Formula  Symmetry  Functional  Result
CsYVS4  P21/m  r2SCAN+rVV10  magnetisation 0.061 T
K3CeSb2Te6  C2/m  r2SCAN+rVV10  magnetisation 0.027 T
Ba2LaWO6  P2_1/c  r2SCAN+U  magnetisation 0.073 T
Cs4CeY3Se8  R-3m  r2SCAN+rVV10  magnetisation 0.022 T
LiBaCeCl6  P-31c  r2SCAN+U  magnetisation 0.042 T
Mn4O7  P-1  r2SCAN+U  magnetisation 1.48 T
C32H26CrN6S8  P-1  r2SCAN+rVV10  magnetisation 0.027 T
Ta2CrMn3  R-3m  DFT-r2SCAN  magnetisation 0.64 T; spin polarisation at Fermi level 43 %
stoiberite (Cu5V2O10)  -  DFT-r2SCAN  magnetisation 0.059 T
C5H9N2O8Yb  C222_1  r2SCAN+rVV10  magnetisation 0.047 T
Sc3MgN  Cm  DFT-r2SCAN  magnetisation 0.086 T; spin polarisation at Fermi level -4 %
Zr3Ni12Al  P4/mmm  DFT-r2SCAN  magnetisation 0.013 T; spin polarisation at Fermi level -56 %
C14H14CuN4O6  P-1  r2SCAN+rVV10  magnetisation 0.031 T
CrMnCoGe  F-43m  DFT-r2SCAN  magnetisation 0.46 T; spin polarisation at Fermi level 100 %
RbPb2NpCl8  Pmmm  r2SCAN+rVV10  magnetisation 0.14 T
Ba4PdP  C2/m  r2SCAN+rVV10  magnetisation 0.026 T; spin polarisation at Fermi level 33 %
Mn2Ge  I4/mmm  DFT-r2SCAN  magnetisation 0.72 T; spin polarisation at Fermi level -5 %
KCaCu2Cl6  P-1  r2SCAN+rVV10  magnetisation 0.043 T; spin polarisation at Fermi level -100 %
Ba4BiSbN  I4mm  r2SCAN+rVV10  magnetisation 0.033 T; spin polarisation at Fermi level -23 %
ScTi2Co3  P4/mmm  DFT-r2SCAN  magnetisation 0.28 T; spin polarisation at Fermi level 72 %
CaFe2Al10  Cmcm  DFT-r2SCAN  magnetisation 0.10 T; spin polarisation at Fermi level -7 %
Mn2MoO6  P4_2/mnm  r2SCAN+U  magnetisation 1.00 T; spin polarisation at Fermi level 100 %
Rb2HgNbBr6  R-3m  r2SCAN+rVV10  magnetisation 0.028 T
Rb3NpF6  C2  DFT-r2SCAN  magnetisation 0.21 T